First-principles data

## SiH2Cl adsorbed on Ni-terminated δ-Ni2Si(100) (axes b < a < c) precovered with 5.7 CO per nm², slab area 1.05 × 10⁻¹⁴ cm² per cell
rev-vdW-DF2 results
remark: the layer rearranges into a higher form than its reference, and a lower one may exist
shortest Si–Ni bond length between adsorbate and surface: 2.27 Å
shortest H–Ni bond length between adsorbate and surface: 1.60 Å
longest Si-H bond length in the adsorbate: 1.69 Å
Si–Cl bond length in the adsorbate: 2.08 Å